First-principles data

| Compound | System | Functional | Remark | ΔE_diss(0 K) [eV] |
|---|---|---|---|---|
| gas-phase dissociation SnCl2(NMe3) → SnCl(NMe3) + Cl | - | r2SCAN-D4//ωB97X-D3(BJ) | not checked against measurements | 4.18 |
| cleavage of the C2F3–I bond in gas-phase C2F3I | parent molecule: trifluoroiodoethylene | CCSD(T)//ωB97X-D3(BJ) | not checked against measurements | 2.86 |
| gas-phase dissociation Ta(NtBu)(NH2) → Ta(NtBu) + NH2 | - | PBE0-D3(BJ)//ωB97X-D3(BJ) | not checked against measurements | 4.10 |
| cleavage of the Nb(SiH3)Cl3–Cl bond in gas-phase Nb(SiH3)Cl4 | - | r2SCAN-D4//ωB97X-D3(BJ) | not checked against measurements | 3.49 |
| gas-phase dissociation Ge(iPr)Cl3 → Ge(iPr)Cl2 + Cl | - | B2GP-PLYP-D3(BJ)//ωB97X-D3(BJ) | not checked against measurements | 4.00 |
| gas-phase dissociation InMe(iBu) → In(iBu) + CH3 | - | PBE0-D3(BJ)//ωB97X-D3(BJ) | not checked against measurements | 1.17 |
| gas-phase dissociation B(iPr)Cl2 → BCl2 + iPr | - | r2SCAN-D4//ωB97X-D3(BJ) | not checked against measurements | 3.80 |
| cleavage of the GeH2(OH)–H bond in gas-phase GeH3(OH) | - | CCSD(T)//ωB97X-D3(BJ) | not checked against measurements | 3.56 |
| gas-phase dissociation CoMe(CO)2 → CoMe(CO) + CO | - | r2SCAN-D4//ωB97X-D3(BJ) | not checked against measurements | 1.22 |
| gas-phase dissociation TaF4(OSiMe3) → TaF3(OSiMe3) + F | - | r2SCAN-D4//ωB97X-D3(BJ) | not checked against measurements | 6.20 |
| gas-phase dissociation GaMe(SH) → GaMe + SH | - | PBE0-D3(BJ)//ωB97X-D3(BJ) | not checked against measurements | 2.14 |
| cleavage of the Fe(CO)–F bond in gas-phase FeF(CO) | - | ωB97M-V//ωB97X-D3(BJ) | not checked against measurements; a ground state's spin is unsure | 5.81 |
| gas-phase dissociation tmeda → CH2NMe2 + CH2NMe2 | parent molecule: tetramethylethylenediamine | PBE0-D3(BJ)//ωB97X-D3(BJ) | not checked against measurements | 2.82 |
| gas-phase dissociation SnMe2I2 → SnMe2I + I | - | B2GP-PLYP-D3(BJ)//ωB97X-D3(BJ) | not checked against measurements | 2.85 |
| the gas-phase dissociation SbO2F → SbOF + O | - | B2GP-PLYP-D3(BJ)//ωB97X-D3(BJ) | not checked against measurements | 2.03 |
| cleavage of the InI–F bond in gas-phase InFI | - | r2SCAN-D4//ωB97X-D3(BJ) | not checked against measurements | 3.07 |
| gas-phase dissociation StBu → (CH3)2CS + CH3 | parent molecule: tert-butanethiyl radical | PBE0-D3(BJ)//ωB97X-D3(BJ) | not checked against measurements | 1.41 |
| the gas-phase dissociation SnMe2Br → SnMeBr + CH3 | - | CCSD(T)//ωB97X-D3(BJ) | not checked against measurements | 1.34 |
| cleavage of the WI4–I bond in gas-phase WI5 | - | r2SCAN-D4//ωB97X-D3(BJ) | not checked against measurements | 1.17 |
| gas-phase dissociation HfCp(NMe2)2 → Hf(NMe2)2 + Cp | - | PBE0-D3(BJ)//ωB97X-D3(BJ) | not checked against measurements | 4.24 |
| the gas-phase dissociation dmae → (CH3)2NCH2CH2 + O | parent molecule: 2-dimethylaminoethoxyl radical | ωB97M-V//ωB97X-D3(BJ) | not checked against measurements | 4.05 |
| the gas-phase dissociation TiF4(OMe2) → TiF3(OMe2) + F | - | B2GP-PLYP-D3(BJ)//ωB97X-D3(BJ) | not checked against measurements | 5.41 |
| gas-phase dissociation SnMe3(SMe) → SnMe3 + SMe | - | PBE0-D3(BJ)//ωB97X-D3(BJ) | not checked against measurements | 3.03 |
| cleavage of the SbO–Cl bond in gas-phase SbOCl | - | r2SCAN-D4//ωB97X-D3(BJ) | not checked against measurements | 3.49 |